{"formula": "non-crystalline HfO₂", "case": "iron dopant on a hafnium site, ⟨…⟩ over sites", "xc": "HSE06", "remark": "this method failed its lab check; a learned potential made the glass; only 1 of 6 sites gave a value", "effective correlation energy U (charge 0) [eV]": 0.90}
{"formula": "non-crystalline Al₂HfO₅", "case": "copper dopant on an aluminum site, ⟨…⟩ over sites", "xc": "HSE06", "remark": "this method failed its lab check; a learned potential made the glass; only 1 of 6 sites gave a value", "effective correlation energy U (charge 0) [eV]": 0.43}
{"formula": "non-crystalline La₂Si₂O₇", "case": "copper interstitial defect, ⟨…⟩ over sites", "xc": "HSE06", "remark": "this method failed its lab check; a learned potential made the glass", "effective correlation energy U (charge +1) [eV]": 2.95, "effective correlation energy U (charge 0) [eV]": -0.85}
{"formula": "non-crystalline Si₄N₂O₅", "case": "carbon dopant on a nitrogen site, ⟨…⟩ over sites", "xc": "HSE06", "remark": "this method failed its lab check in oxides; a learned potential made the glass; HSE06 spreads holes too much in silica; only 2 of 6 sites gave a value", "effective correlation energy U (charge +1) [eV]": 0.36}